optB88-vdW//r2SCAN+rVV10 gives the reaction [C8H17S]* + Mo(CO)6 → [C8H17S]Mo(CO)5* + CO at a full inhibitor layer of 1-octanethiol (bound by OctSH → C8H17S* + ½ H2; 5.9 per nm²) on pristine Mo(110) (1.54 nm² supercell) (remark: not checked against measurements; other bonds change too) a reaction energy (from the separated reactants to the separated products) of 3.00 eV. ωB97M-V//r2SCAN+rVV10 predicts that the reaction O-H* + RuCp2 → O-Ru(C5H5)* + CpH (RuCp2 = bis(cyclopentadienyl)ruthenium) at a full inhibitor layer of acetic acid (bound by AcOH + OH* → C2H3O2* + H2O; 3.4 per nm²) on amorphous SiO₂ with 4.1×10¹⁴ OH/cm² (1.45 nm² supercell) (remark: not checked against measurements; one patch of a glass that a learned potential made; the slab has a lower form) has a reaction energy (from the separated reactants to the adsorbed products) of 1.85 eV. optB88-vdW//rev-vdW-DF2 predicts that the reaction SiH2Cl2* → SiH2Cl* + Cl* on Si-terminated ZrSi2(021) (axes c < a < b) (remark: not checked against measurements) has a reaction energy (each species adsorbed separately) of -1.47 eV. optB88-vdW//rev-vdW-DF2 gives PH₂(ads) → PH(ads) + H(ads) on the Rh(211) surface (remark: not checked against measurements) a reaction energy (each species adsorbed separately) of -1.21 eV. rev-vdW-DF2 gives the reaction CH3CH* + O* → CH3C* + OH* on Ru(10-11) (remark: not checked against measurements) a reaction energy (each species adsorbed separately) of -0.34 eV. rev-vdW-DF2 gives the reaction Al(CH3)I2* → Al(CH3)I* + I* on Al-terminated γ-TiAl(110) (remark: this method puts whole depositions too far uphill) a reaction energy (each species adsorbed separately) of 0.00 eV. optB88-vdW//rev-vdW-DF2 predicts that cleavage of bromine from surface-bound SiBr₂, with SiBr and Br both staying adsorbed, on Mo₃Si(110) terminated by silicon (remark: not checked against measurements) has a reaction energy (each species adsorbed separately) of -0.05 eV. RPBE//r2SCAN+rVV10 gives the reaction MeSO3H → CH3SO2* + HO* (MeSO3H = methanesulfonic acid) on bare TiN(100) (1.16 nm² cell) (remark: not checked against measurements) a reaction energy (from the separated reactants to the adsorbed products) of -2.75 eV.